Compound  Space group  Case  Method  Calculated band gap [eV]  experimental value
ordered Hf0.5Zr0.25Ti0.25N  C2/m, #12  uniaxial [100] strain of +2%  r2SCAN meta-GGA  0.00  -
AuSn  P6/mmm, #191  -  r2SCAN meta-GGA  0.00  AuSn (B8_1, P63/mmc): band gap = 0 eV (a metal, no gap)
ordered Hf2Zr0.5Ti0.5N2O3  Cm, #8  P = 2 GPa  M06-2X  6.40  -
InGa2N2Sb  P3m1, #156  in the InAl2N2Sb lattice  MS-B86bl  0.00  -